First-principles data

Within rev-vdW-DF2, W2Al2S7O (No. 44) (remark: doubtful: it includes the strain energy of another functional's geometry) is found to have a mixing energy relative to WAlO4 and WAlS4 in the Cmmm structure of 36.85 meV/atom. Within HSE06, W2Al2S5O3 (No. 44) (remark: doubtful: the cell and its end members may not have kept one structure) is found to have a mixing energy relative to WAlO4 and WAlS4 in the Cmmm structure of 61.76 meV/atom.